| Crystal | Theory | Energy relative to the starting structure [eV] |
|---|---|---|
| Si: silicon with 1 C, 1 O and 2 Si added, structure 24b07a | PBEsol | 0.69 |